Simulation summary

* H2AlBr5 (space group P1, #1): rVV10 frequency of the lowest Γ-point optical mode (negative values denote imaginary frequencies) 34.99 cm-1
* VGeO4 (space group I-4, #82), -3% uniaxial strain along [001]: PBEsol frequency of the lowest Γ-point optical mode (negative values denote imaginary frequencies) 118.8 cm-1